Compound, Space group, Case, Method, Result
PtCo2Ti, P4/mmm, kelvin: 600, "PBEsol+DMFT at 600 K, paramagnetic", paramagnet's gap by DMFT 0.0 eV
Fe4KSb12, Im-3, "double counting: fixed, kelvin: 600", "PBEsol+DMFT at 600 K with a fixed double counting, paramagnetic", "paramagnet's gap by DMFT 0.0 eV; mass enhancement by DMFT 1.8; electronic heat capacity coefficient γ by DMFT, per formula unit 160.2 mJ/(mol K²); paramagnet's largest lasting local moment along one axis by DMFT 0.9 μB; largest instantaneous local moment along one axis by DMFT 1.83 μB"